Mg<sub>4</sub>S<sub>3</sub>Te (space group Amm2, orthorhombic)
functional: LDA
formation energy per atom: -1.23 eV per atom

TiSiO<sub>4</sub> (space group I4<sub>1</sub>md, tetragonal)
functional: r²SCAN
formation energy per atom: -3.05 eV per atom